Al2Ca4Si2O11 (space group #5) by r2SCAN => electron mass (at 2° from a) 0.47 m_e, electron mass (along b) 0.48 m_e, electron mass (at 2° from the normal to the ab plane) 0.68 m_e
MnCaRbCl5 (space group #15) by r2SCAN+U+rVV10 => electron mass (along b) 0.83 m_e, electron mass (at 18° from the normal to the bc plane) 0.84 m_e, electron mass (at 18° from c) 0.94 m_e